DFT results

Crystal & Space group & Case & Theory & Remark & Result \\
\hline
AuCrTe$_{2}$(10-10) & R-3m & film thickness 10.3 Å & HSE12s & - & net spin moment 0.8 μ_B/atom \\
Y$_{5}$Te(110) & P4/mmm & film thickness 8.0 Å & HSE & - & WF 2.9 eV \\
Li$_{3}$RuO$_{4}$ & P2/c & F$_{O}$ (next to 5 Li and 1 Ru), on 1 of 16 sublattice sites & r²SCAN-L & - & net spin magnetisation per cell 1 μ_B; largest atomic spin magnetic moment 1.861 μ_B \\
LT-TiPtGe & - & Bi$_{Pt}$, with 25% bismuth & HSE & doubtful: the moment doesn't fit the electron count, so bands are partly filled on this k-mesh & calculated electronic gap between occupied and empty levels 0.000 eV; net spin magnetisation per cell 3.748 μ_B; largest atomic spin magnetic moment 0.726 μ_B \\
In4Ga3P7 & R3m & - & r²SCAN & - & calculated maximum bandgap in the neighbourhood of the Fermi energy 1.044 eV; calculated electronic gap between occupied and empty levels 1.044 eV \\
Ge$_{11}$Si & Pm & v$_{Ge}$ (q = 0) (site 3 of 11), supercell size: 48 atoms, chemical potential limit: Si-rich & WC & doubtful: it includes the strain energy of another functional's geometry & E$_{form}$ 2.2 eV \\
Bi$_{2}$SnO$_{5}$ & Cmc2$_{1}$ & - & r²SCAN & - & volume 16 A^3/atom \\
BaPdZnAl & R3m & - & PET-OMAD-S (machine-learned potential) & - & lowest q = 0 optical phonon frequency ν$_{opt}$ (minus sign if imaginary) 66.22 cm^-1 \\
B4PAsSb2 & Pmm2 & neutral P interstitial, 64-atom cell & HSE & doubtful: the k-mesh, or the interpolation on it, may be too coarse & calculated maximum bandgap in the neighbourhood of the Fermi energy 0.973 eV; net spin magnetisation per cell 1 μ_B; largest atomic spin magnetic moment 0.034 μ_B \\
In$_{2}$Ga$_{3}$BAs$_{6}$ & Pm & - & PET-OMAD-S (machine-learned potential) & doubtful: the cell and its end members may not have kept one structure & energy of mixing ΔE$_{mix}$ (reference states: In$_{5}$BAs$_{6}$ and Ga$_{5}$BAs$_{6}$, both in space group Pm) 16.75 meV/atom \\
InGaAsSb & P-4m2 & neutral Ga-on-In antisite, 32-atom cell, from the pure elements & GGA-PBEsol & - & E$_{form}$ -0.1 eV \\
Ge$_{8}$SSe$_{2}$Te$_{5}$ & P1 & v$_{Te}$ (q = 0) (site 3 of 5), pure-element reservoirs, 48-atom supercell & LDA & doubtful: it includes the strain energy of another functional's geometry & E$_{form}$ 2.6 eV \\